Computed values

SnZnKCs [P2_1/m, No. 11], neutral Sn vacancy defect, relative to the pure elements, supercell of 32 atoms by GGA-PBEsol → defect formation energy 1.91 eV
SnGeSe2 [Cm, No. 8], neutral Se vacancy defect (site 3 of 8), relative to the pure elements, supercell of 48 atoms by HSE06 (remark: doubtful: it includes the strain energy of another functional's geometry) → defect formation energy 2.43 eV
RuNbK2O6 [Fm-3m, No. 225], neutral O vacancy defect, relative to the pure elements, supercell of 30 atoms by r²SCAN → defect formation energy 3.31 eV
rhombohedral lanthanum gallate [R-3c, No. 167], neutral La antisite on the Ga site, relative to the pure elements, supercell of 30 atoms by r²SCAN → defect formation energy 0.06 eV
Al6CuIrTi [P4mm, No. 99], neutral Ti antisite on the Ir site, relative to the pure elements, supercell of 36 atoms by r²SCAN → defect formation energy 3.19 eV
NiPtV6 [Pm-3, No. 200], neutral Ni antisite on the vanadium site, relative to the pure elements, supercell of 32 atoms by vdW-DF2 (remark: doubtful: it includes the strain energy of another functional's geometry) → defect formation energy -0.07 eV
In5P3Sb2 [C2, No. 5], neutral In vacancy defect (site 3 of 3), relative to the pure elements, supercell of 40 atoms by PET-OMat-S+D3(BJ) (machine-learned potential) → defect formation energy 2.94 eV
FeRuSrGe2 [I-4m2, No. 119], neutral Fe vacancy defect, relative to the pure elements, supercell of 25 atoms by r²SCAN → defect formation energy 0.74 eV
Cu2IrMg3 [P-3m1, No. 164], neutral Ir vacancy defect, relative to the pure elements, supercell of 48 atoms by rev-vdW-DF2 (remark: doubtful: it includes the strain energy of another functional's geometry) → defect formation energy 0.94 eV
TiLi2Cs2O4 [P-1, No. 2], neutral Li vacancy defect (4-fold site), relative to the pure elements, supercell of 36 atoms by HSE06 (remark: doubtful: it includes the strain energy of another functional's geometry) → defect formation energy 4.90 eV
RhVSb [F-43m, No. 216], neutral vanadium vacancy defect, relative to the pure elements, supercell of 24 atoms by r2SCAN+rVV10 (remark: doubtful) → defect formation energy 0.47 eV
W2GaSi3 [P4mm], neutral Si vacancy (next to 4 Ga, 1 Si and 5 W), 24-atom cell, from the pure elements by r²SCAN → defect formation energy 2.82 eV
Rh2MoW [Pmm2, No. 25], neutral W vacancy defect, relative to the pure elements, supercell of 32 atoms by HSE06 (remark: doubtful: it includes the strain energy of another functional's geometry) → defect formation energy 3.20 eV
In7PAs4Sb2 [P1, No. 1], neutral As antisite on the In site (site 4 of 7), relative to the pure elements, supercell of 28 atoms by HSE06 (remark: doubtful: it includes the strain energy of another functional's geometry) → defect formation energy 1.99 eV
Al2In3NP4 [Cm, No. 8], neutral P vacancy defect (next to 2 Al and 2 In), relative to the pure elements, supercell of 30 atoms by PET-OMat-S (machine-learned potential) → defect formation energy 2.44 eV
CoFeTi2Sb2 [I-42d, No. 122], neutral Ti vacancy defect, relative to the pure elements, supercell of 24 atoms by MACE-MPA-0 (machine-learned potential) → defect formation energy 3.31 eV
primitive-mixed CuAu CZTS, neutral Cu vacancy defect, relative to the pure elements, supercell of 32 atoms by HSE06 (remark: doubtful: it includes the strain energy of another functional's geometry) → defect formation energy 1.62 eV
HfSc4N4 [R-3m, No. 166], neutral N vacancy defect (next to 3 Hf and 3 Sc), relative to the pure elements, supercell of 36 atoms by PET-OMAD-S (machine-learned potential) → defect formation energy 4.32 eV
AgRbSiF6 [P312, No. 149], neutral O at an interstitial site, relative to the pure elements, supercell of 27 atoms by HSE06 (remark: doubtful: it includes the strain energy of another functional's geometry) → defect formation energy 2.32 eV
BiSb2GaTe6 [Cm, No. 8], neutral Te vacancy defect (site 5 of 6), relative to the pure elements, supercell of 30 atoms by HSE06 (remark: doubtful: it includes the strain energy of another functional's geometry) → defect formation energy 0.89 eV
CsScS2 [R3m], neutral S vacancy (site 2 of 2), 28-atom cell, from the pure elements by MACE-MPA-0 (machine-learned potential) → defect formation energy 3.17 eV
Y3Sn7 [Cmmm], neutral Sn vacancy (site 2 of 4), 30-atom cell, Y-rich by r²SCAN → defect formation energy 0.68 eV
CoFeP4 [P2/m, No. 10], neutral Co vacancy defect, relative to the pure elements, supercell of 24 atoms by r²SCAN (remark: doubtful: it includes the strain energy of another functional's geometry) → defect formation energy 3.49 eV
Ga4AgBa2Ge3 [P-4m2, No. 115], neutral Ga antisite on the Ge site (5-fold site), relative to the pure elements, supercell of 30 atoms by HSE06 (remark: doubtful: it includes the strain energy of another functional's geometry) → defect formation energy -0.24 eV